Calculated properties

TiGe3O8 (P-4m2, tetragonal) was studied in HSE (remark: doubtful: it includes the strain energy of another functional's geometry), where its energy of mixing from TiO2 and GeO2 in the Fd-3m structure equals -23.33 meV/atom.